DFT results

With r2SCAN meta-GGA, we obtain for tetragonal Ca1 Cs1 P1 (#129) (+0.5% biaxial strain parallel to (001)) a frequency of the lowest Γ-point optical mode (negative values denote imaginary frequencies) of 49.02 cm^-1, a relative permittivity εr (electronic contribution, averaged over directions) of 5.253, a zero-frequency electronic refractive index (directional average) of 2.292 and a Δn (ne − no) of -0.053. Calculations on Sr2LaBiO6 (R-3) with AM05 yield a frequency of the lowest Γ-point optical mode (negative values denote imaginary frequencies) of 106.5 cm^-1.